Calculated properties

triclinic BaV$_{13}$O$_{18}$ in P$\bar{1}$
functional: r2SCAN+U
barium 5p occupation number per atom: 5.9
occupied Ba 5p band center relative to the valence band maximum: -13.11 eV
vanadium 3d occupation number per atom: 3.3
occupied V 3d band center relative to the valence band maximum: -2.37 eV
oxygen 2p occupation number per atom: 5.1
occupied O 2p band center relative to the valence band maximum: -5.15 eV

monoclinic LaY$_{2}$Co$_{2}$ in C2/c
functional: DFT (r2SCAN)
lanthanum 5d occupation number per atom: 2.7
E$_{F}$-referenced center of mass of the occupied La 5d partial DOS: -1.61 eV
lanthanum 4f occupation number per atom: 0.2
E$_{F}$-referenced center of mass of the occupied La 4f partial DOS: -1.14 eV
yttrium 4d occupation number per atom: 2.0
E$_{F}$-referenced center of mass of the occupied Y 4d partial DOS: -1.69 eV

trigonal PtB in P$\bar{3}$m1
functional: DFT (r2SCAN)
platinum 5d occupation number per atom: 8.7
E$_{F}$-referenced center of mass of the occupied Pt 5d partial DOS: -4.56 eV
boron 2p occupation number per atom: 2.4
E$_{F}$-referenced center of mass of the occupied B 2p partial DOS: -5.99 eV

monoclinic Ca$_{2}$Co$_{2}$Sn$_{2}$C in C2/m
functional: DFT (r2SCAN)
cobalt 3d occupation number per atom: 7.9
E$_{F}$-referenced center of mass of the occupied Co 3d partial DOS: -2.14 eV
tin 5s occupation number per atom: 1.6
E$_{F}$-referenced center of mass of the occupied Sn 5s partial DOS: -7.69 eV
tin 5p occupation number per atom: 3.3
E$_{F}$-referenced center of mass of the occupied Sn 5p partial DOS: -2.61 eV

Rb2NaFeF6 in Fm-3m
functional: r2SCAN+U
rubidium 4p occupation number per atom: 6.0
occupied Rb 4p band center relative to the valence band maximum: -7.39 eV
iron 3d occupation number per atom: 5.5
occupied Fe 3d band center relative to the valence band maximum: -4.92 eV
fluorine 2p occupation number per atom: 5.8
occupied F 2p band center relative to the valence band maximum: -1.85 eV

cubic RuIrZnGe in F$\bar{4}$3m
functional: DFT (r2SCAN)
ruthenium 4d occupation number per atom: 7.7
E$_{F}$-referenced center of mass of the occupied Ru 4d partial DOS: -2.24 eV
iridium 5d occupation number per atom: 8.3
E$_{F}$-referenced center of mass of the occupied Ir 5d partial DOS: -3.03 eV
zinc 3d occupation number per atom: 9.9
E$_{F}$-referenced center of mass of the occupied Zn 3d partial DOS: -7.37 eV

Ca2CuFeO3S in P4/nmm
functional: DFT (r2SCAN)
sulfur 3p occupation number per atom: 5.2
occupied S 3p band center relative to the valence band maximum: -3.88 eV

monoclinic C$_{4}$H$_{8}$N$_{2}$OS in P2$_{1}$/c
functional: r2SCAN+rVV10
carbon 2p occupation number per atom: 2.6
occupied C 2p band center relative to the valence band maximum: -5.30 eV
hydrogen 1s occupation number per atom: 0.6
occupied H 1s band center relative to the valence band maximum: -6.09 eV
oxygen 2p occupation number per atom: 4.6
occupied O 2p band center relative to the valence band maximum: -3.97 eV

orthorhombic La$_{2}$Au$_{3}$Ge$_{5}$ in Ibam
functional: DFT (r2SCAN)
lanthanum 5d occupation number per atom: 2.1
E$_{F}$-referenced center of mass of the occupied La 5d partial DOS: -3.15 eV
lanthanum 4f occupation number per atom: 0.2
E$_{F}$-referenced center of mass of the occupied La 4f partial DOS: -1.78 eV
gold 5d occupation number per atom: 9.5
E$_{F}$-referenced center of mass of the occupied Au 5d partial DOS: -5.65 eV

Sc2Ag4Zn5 in Fmmm
functional: DFT (r2SCAN)
scandium 3d occupation number per atom: 2.0
E$_{F}$-referenced center of mass of the occupied Sc 3d partial DOS: -1.56 eV
silver 4d occupation number per atom: 9.8
E$_{F}$-referenced center of mass of the occupied Ag 4d partial DOS: -5.31 eV
zinc 3d occupation number per atom: 10
E$_{F}$-referenced center of mass of the occupied Zn 3d partial DOS: -7.51 eV

monoclinic Ac$_{4}$RhPtBr$_{2}$ in P2/m
functional: r2SCAN+rVV10
platinum 5d occupation number per atom: 8.7
E$_{F}$-referenced center of mass of the occupied Pt 5d partial DOS: -4.01 eV
bromine 4p occupation number per atom: 5.3
E$_{F}$-referenced center of mass of the occupied Br 4p partial DOS: -5.85 eV

Sm2NiSnO6 in P21/c
functional: r2SCAN+U
samarium 5d occupation number per atom: 1.2
occupied Sm 5d band center relative to the valence band maximum: -2.94 eV
nickel 3d occupation number per atom: 8.2
occupied Ni 3d band center relative to the valence band maximum: -2.52 eV
tin 5s occupation number per atom: 0.6
occupied Sn 5s band center relative to the valence band maximum: -6.70 eV

rhombohedral K$_{2}$Pd$_{3}$As in R$\bar{3}$m
functional: DFT (r2SCAN)
arsenic 4p occupation number per atom: 3.9
E$_{F}$-referenced center of mass of the occupied As 4p partial DOS: -3.17 eV

Ca2Au3ZnGa4 in P-4m2
functional: DFT (r2SCAN)
gold 5d occupation number per atom: 9.6
E$_{F}$-referenced center of mass of the occupied Au 5d partial DOS: -5.26 eV
zinc 3d occupation number per atom: 10
E$_{F}$-referenced center of mass of the occupied Zn 3d partial DOS: -7.49 eV
gallium 4s occupation number per atom: 1.4
E$_{F}$-referenced center of mass of the occupied Ga 4s partial DOS: -6.47 eV

monoclinic Sr$_{2}$FeAs$_{2}$O$_{6}$ in C2/m
functional: r2SCAN+U
oxygen 2p occupation number per atom: 5.1
occupied O 2p band center relative to the valence band maximum: -3.59 eV

AlMoSbO6 in P-31c
functional: DFT (r2SCAN)
aluminum 3p occupation number per atom: 0.6
occupied Al 3p band center relative to the valence band maximum: -5.88 eV
molybdenum 4d occupation number per atom: 3.8
occupied Mo 4d band center relative to the valence band maximum: -3.53 eV
antimony 5s occupation number per atom: 0.7
occupied Sb 5s band center relative to the valence band maximum: -9.82 eV